Computed values

Formula, Symmetry, Functional, net spin moment [μ_B/atom]
Fe3NiS6, R-3, PBEsol, 0.28